a-HfO2 with an OH site density of 6.7 sites/nm², inhibitor layer of bis(dimethylamino)dimethylsilane (bound by SiMe2(NMe2)2 + H* → SiC4H12N* + C2H7N), surface cell area 1.19 nm²; ωB97M-V//r2SCAN+rVV10 (remark: r2SCAN+rVV10 missed its lab check on layers' densities and losses; one patch of a glass that a learned potential made; sensitive to the site; the full layer is bonded otherwise than a lone molecule); saturation density of molecules, until sites are exhausted or further molecules bind over 0.6 eV more weakly than the first: 2.5 molecules per nm²
monoclinic P21/c ZrO2 with 3.12% anion-site N doping and 1.56% of O sites vacant for charge compensation, Zr32O61N2 supercell, zero stress; HSE06 (remark: not checked against measurements); computed E_gap (counting any defect levels): 4.87 eV
WN [Pm-3m], Cu in solid solution, element-rich limits at μi = μi(pure element) or where a vacancy formation energy reaches zero, other compounds neglected; optB86b-vdW on r2SCAN geometries (remark: not checked against measurements; this route is in doubt); Q_int (equilibrium, W-rich, from the most stable site): 3.97 eV; Q_int (equilibrium, N-rich, from the most stable site): 4.34 eV
a-InGaZnO4, O atom (bonded to 1 In, 1 Ga and 2 Zn; 2.98 Å from the defect) at an O vacancy holding one H (charge -1; as H on metal; the missing O was bonded to 1 In and 3 Zn; nearest metals Zn at 1.7 Å, Zn at 1.9 Å, Zn at 2.6 Å, In at 3.1 Å and Ga at 3.3 Å); HSE06 on r2SCAN geometries (remark: such values missed their lab check; a learned potential made the glass; metals trap two of the electrons, and in HSE06 such forms are almost never as stable as charge +1); nuclear quadrupole coupling constant C_Q of ¹⁷O: 2.96 MHz
SiCl3N(CH3)2/Mo5Si3(110) (Si-terminated); rev-vdW-DF2 (remark: this method missed its lab check); Ead (negative = bound): -0.59 eV; E_f vs. CH4(g), NH3(g), SiH4(g), HCl(g) and H2(g): -1.68 eV
a-SiO2 with an OH site density of 4.1 sites/nm², bis(ethylcyclopentadienyl)ruthenium adsorbed on a full inhibitor layer of (dimethylamino)trimethylsilane (bound by SiMe3(NMe2) + H* → SiC3H9* + C2H7N; 2.8 per nm²), surface cell area 1.45 nm²; optB88-vdW//r2SCAN+rVV10 (remark: not checked against measurements; one patch of a glass that a learned potential made; the slab has a lower form); adsorption energy for molecular (undissociated) adsorption, negative if favorable: -0.87 eV
CH3CHCH_ads → CH2CHCH_ads + H_ads on silicon-terminated NiSi2(111); harmonic transition-state theory on optB88-vdW//rev-vdW-DF2 (remark: the same calculation in rev-vdW-DF2 missed its lab check on barriers); log10 of the rate constant of the forward reaction in s⁻¹ at 200 °C: 1.4; log10 of the rate constant of the forward reaction in s⁻¹ at 300 °C: 3.2; log10 of the rate constant of the forward reaction in s⁻¹ at 400 °C: 4.5; log10 of the reverse rate constant in s⁻¹ at 300 °C, per site at unit coverages: 4.2
wurtzite GaN with Y on 8.33% of the cation sites, (0001) film at -2% biaxial strain, one quasi-random Ga44Y4N48 cell, single domain; r2SCAN+rVV10 (remark: not checked against measurements); e33 piezoelectric coefficient: 0.78 C/m2; e31 piezoelectric coefficient: -0.67 C/m2; e15 piezoelectric coefficient: -0.46 C/m2; e31,f piezoelectric coefficient of a substrate-clamped film: -0.93 C/m2
Co [P63/mmc], cleavage through a sheet of S on Co sites in the (0001) plane, 4.78 S per nm² or 1 per 4 primitive cells of the plane, neutral cell, cut between atomic planes 1.98 Å apart, with S on the relaxed surface after cleaving; PBEsol; work function φ (of the face with S): 5.19 eV
BCl3 adsorbed on Si(100)-(2×1), with one OH and one H on each dimer, and every OH on the same side of the row, coverage 0.85 per nm², intact; r2SCAN+rVV10 (remark: at best metastable, as a reacted form is lower in r2SCAN+rVV10; some Bader basins are ill defined); net Bader charge of the adsorbate: -0.02 e
gaseous HfF(OH)2, name: fluorodihydroxohafnium; ωB97M-V//ωB97X-D3(BJ); change in cation energy upon geometry optimization from the neutral structure: -0.28 eV; negative-ion energy change on relaxing from the neutral's geometry: -0.11 eV
As dangling bond with one As, one Ga and one In back-bond near the Al2O3/As-terminated In0.5Ga0.5As(001) interface, 1.4 Å into the In0.5Ga0.5As from interface 2, the lower As-terminated (001) face of In0.5Ga0.5As against Al2O3, total charge +1, reaction: As-H + H in a bond of the channel → bare As + H2; r2SCAN + harmonic transition-state theory (remark: one path at one site in one model; the bonds that change differ from those named; more than one step, with one saddle converged; the products have a lower arrangement; only H's modes are counted, with one too many at the saddle; no tunnelling; not checked against measurements); kH/kD for the reverse reaction at 125 °C: 1.8; kH/kD for the reverse reaction at 400 °C: 1.4